Relaxed structures from a DFT study of Cu on Ge's site in Ge (Fd-3m); at the measured lattice

They can include metastable forms, forms that only their symmetry keeps from distorting, and reference structures, such as a clean host or a free molecule. Many lattices were held, and may come from another functional. Learned potentials proposed many of the starting structures, and made any amorphous part.

A supercell with the defect (1 Cu and 215 Ge atoms, charge -2, net moment 1 μB), relaxed in HSE06:
216
Lattice="-16.9712 0.0001 0 -0.0001 16.9732 0 0 0 -16.9735" pbc="T T T"
Ge -16.324 11.947 -16.383
Ge -16.27 0.702 -16.27
Ge -10.608 0.706 -16.267
Ge -4.95 0.708 -16.265
Ge -13.438 3.537 -16.264
Ge -7.781 3.532 -16.266
Ge -2.118 3.545 -16.267
Ge -16.263 6.391 -16.262
Ge -10.604 6.363 -16.264
Ge -4.952 6.364 -16.273
Ge -13.446 9.177 -16.269
Ge -7.77 9.197 -16.267
Ge -2.037 9.277 -16.344
Ge -10.611 12.017 -16.269
Ge -4.923 12.024 -16.265
Ge -13.437 14.849 -16.277
Ge -7.777 14.85 -16.264
Ge -2.136 14.835 -16.274
Ge -12.024 2.119 -14.853
Ge -6.363 2.124 -14.851
Ge -0.707 2.124 -14.854
Ge -14.857 4.959 -14.859
Ge -9.189 4.95 -14.85
Ge -12.019 7.783 -14.854
Ge -0.76 7.794 -14.877
Ge -14.883 10.62 -14.899
Ge -9.19 10.609 -14.854
Ge -3.521 10.556 -14.879
Ge -12.03 13.433 -14.857
Ge -6.355 13.429 -14.86
Ge -0.694 13.394 -14.907
Ge -14.854 16.257 -14.858
Ge -9.195 16.263 -14.853
Ge -3.531 16.265 -14.856
Ge -3.536 4.958 -14.85
Ge -6.358 7.779 -14.849
Ge -16.276 9.184 -13.47
Ge -13.451 12.007 -13.455
Ge -2.131 12.009 -13.471
Ge -16.28 14.831 -13.46
Ge -13.441 0.701 -13.44
Ge -7.779 0.705 -13.438
Ge -2.124 0.709 -13.437
Ge -16.264 3.538 -13.436
Ge -10.61 3.535 -13.438
Ge -4.947 3.538 -13.437
Ge -13.438 6.366 -13.439
Ge -7.777 6.367 -13.437
Ge -2.109 6.36 -13.435
Ge -10.603 9.191 -13.435
Ge -4.955 9.206 -13.436
Ge -7.776 12.023 -13.436
Ge -10.612 14.847 -13.44
Ge -4.948 14.848 -13.44
Ge -14.852 2.119 -12.025
Ge -9.192 2.122 -12.024
Ge -3.534 2.126 -12.02
Ge -0.711 4.947 -12.017
Ge -12.023 4.952 -12.025
Ge -6.359 4.955 -12.022
Ge -14.859 7.789 -12.036
Ge -9.188 7.78 -12.018
Ge -3.534 7.781 -12.033
Ge -12.026 10.607 -12.029
Ge -6.368 10.604 -12.018
Ge -0.707 10.607 -12.046
Ge -14.858 13.428 -12.038
Ge -9.195 13.435 -12.025
Ge -3.526 13.428 -12.037
Ge -12.025 16.262 -12.026
Ge -6.362 16.264 -12.026
Ge -0.708 16.258 -12.032
Ge -16.266 0.701 -10.61
Ge -10.61 0.705 -10.609
Ge -4.95 0.706 -10.608
Ge -13.438 3.535 -10.609
Ge -7.777 3.537 -10.609
Ge -2.119 3.537 -10.601
Ge -16.265 6.368 -10.611
Ge -10.609 6.365 -10.607
Ge -4.944 6.371 -10.607
Ge -13.441 9.192 -10.61
Ge -7.777 9.196 -10.6
Ge -2.119 9.196 -10.616
Ge -16.272 12.015 -10.615
Ge -10.613 12.021 -10.609
Ge -4.947 12.021 -10.612
Ge -13.444 14.843 -10.616
Ge -7.779 14.849 -10.609
Ge -2.123 14.845 -10.611
Ge -12.023 2.121 -9.194
Ge -6.362 2.124 -9.194
Ge -0.709 2.121 -9.195
Ge -14.851 4.954 -9.196
Ge -9.19 4.953 -9.193
Ge -3.531 4.959 -9.188
Ge -12.023 7.781 -9.194
Ge -6.355 7.784 -9.188
Ge -0.705 7.786 -9.194
Ge -14.854 10.608 -9.193
Ge -9.193 10.607 -9.196
Ge -3.529 10.61 -9.194
Ge -12.031 13.433 -9.195
Ge -6.36 13.437 -9.197
Ge -0.708 13.433 -9.193
Ge -14.854 16.257 -9.195
Ge -9.194 16.265 -9.195
Ge -3.534 16.265 -9.195
Ge -13.439 0.702 -7.781
Ge -7.779 0.707 -7.778
Ge -2.121 0.711 -7.782
Ge -16.264 3.537 -7.779
Ge -10.607 3.536 -7.778
Ge -4.947 3.541 -7.777
Ge -13.439 6.367 -7.776
Ge -7.774 6.368 -7.777
Ge -2.119 6.375 -7.767
Ge -16.268 9.197 -7.768
Ge -10.603 9.195 -7.782
Ge -4.94 9.197 -7.767
Ge -13.443 12.021 -7.771
Ge -7.779 12.023 -7.782
Ge -2.119 12.019 -7.768
Ge -16.266 14.844 -7.771
Ge -10.614 14.848 -7.782
Ge -4.949 14.848 -7.778
Ge -14.851 2.12 -6.367
Ge -9.191 2.123 -6.363
Ge -3.533 2.127 -6.364
Ge -12.021 4.953 -6.364
Ge -6.357 4.958 -6.36
Ge -0.701 4.958 -6.358
Ge -14.848 7.781 -6.356
Ge -9.188 7.782 -6.364
Ge -12.015 10.605 -6.37
Ge -6.36 10.615 -6.362
Ge -9.195 13.437 -6.368
Ge -3.535 13.44 -6.357
Ge -12.026 16.262 -6.364
Ge -6.362 16.267 -6.365
Ge -0.712 16.273 -6.371
Ge -3.516 7.799 -6.338
Ge -0.704 10.612 -6.341
Ge -14.865 13.423 -6.345
Ge -10.611 0.705 -4.951
Ge -13.438 3.534 -4.952
Ge -13.429 9.203 -4.953
Ge -10.608 12.022 -4.951
Ge -7.782 14.851 -4.952
Ge -2.113 14.859 -4.954
Ge -16.265 0.705 -4.95
Ge -4.948 0.711 -4.949
Ge -7.775 3.54 -4.949
Ge -2.12 3.543 -4.945
Ge -16.272 6.38 -4.929
Ge -10.604 6.367 -4.949
Ge -4.942 6.373 -4.941
Ge -7.772 9.195 -4.946
Ge -2.108 9.21 -4.896
Ge -16.271 12.018 -4.904
Ge -4.941 12.016 -4.935
Ge -13.441 14.846 -4.946
Ge -12.021 2.122 -3.536
Ge -6.359 2.128 -3.535
Ge -0.706 2.123 -3.534
Ge -14.846 4.953 -3.537
Ge -9.188 4.955 -3.535
Ge -3.52 4.968 -3.523
Ge -12.022 7.778 -3.539
Ge -6.347 7.795 -3.523
Ge -0.654 7.829 -3.477
Ge -14.86 10.56 -3.514
Ge -9.191 10.61 -3.534
Ge -3.495 10.666 -3.485
Ge -12.024 13.431 -3.531
Ge -6.364 13.443 -3.539
Ge -0.761 13.426 -3.514
Ge -14.857 16.261 -3.53
Ge -9.193 16.268 -3.537
Ge -3.538 16.266 -3.54
Ge -13.438 0.705 -2.123
Ge -7.786 0.717 -2.122
Ge -2.121 0.702 -2.119
Ge -16.267 3.542 -2.117
Ge -10.599 3.529 -2.122
Ge -4.945 3.544 -2.119
Ge -13.415 6.343 -2.116
Ge -7.771 6.369 -2.12
Ge -2.117 6.402 -2.108
Ge -10.611 9.194 -2.119
Ge -4.914 9.2 -2.11
Ge -13.452 12.018 -2.13
Ge -7.773 12.02 -2.118
Ge -16.271 14.832 -2.13
Ge -10.608 14.85 -2.123
Ge -4.974 14.873 -2.118
Ge -16.275 9.276 -1.99
Ge -2.046 12.003 -1.997
Ge -3.55 13.451 -0.752
Ge -14.851 2.123 -0.708
Ge -9.194 2.121 -0.705
Ge -3.531 2.125 -0.707
Ge -12.005 4.938 -0.708
Ge -6.367 4.948 -0.701
Ge -0.703 4.97 -0.706
Ge -14.834 7.767 -0.745
Ge -9.189 7.783 -0.707
Ge -3.515 7.802 -0.654
Ge -12.034 10.607 -0.709
Ge -6.346 10.613 -0.706
Cu -0.729 10.591 -0.741
Ge -14.863 13.423 -0.695
Ge -9.192 13.436 -0.708
Ge -12.02 16.268 -0.708
Ge -6.378 16.283 -0.709
Ge -0.708 16.252 -0.709
